First-principles data

tetragonal SrZrO3 by PBE (remark: without LO-TO splitting) => ω_max(Γ) 776 cm^-1
TaW3Ag (Cm), ε_[001] = -1%, uniaxial by EAM (force field) => total energy per atom referenced to zero strain 1.669 meV per atom, uniaxial stress (+ tensile, − compressive) -3.188 GPa